When the reaction B-N + CH3OH → B-OCH3 + H-N of one molecule with one B-N bond in a-SiBCN (8 at.% H, Si₂₈B₂₄N₅₄C₈H₁₀ supercell) (at one 1.44 Å bond picked as typical, with the attacked B bonded to 2 N and 1 C, and the leaving N to 2 B and 1 Si at angles of 117° and 121° to the bond, with the molecule beside it, before it reacts) is calculated with r²SCAN+rVV10 (remark: the glass is a bond-switching model; other bonds change too), the distance from the attacked B to the leaving N is 1.45 Å, the distance from the attacked B to the molecule's O is 2.51 Å, the distance from the molecule's O to the transferred H is 0.97 Å and the distance from the leaving N to the transferred H is 3.90 Å.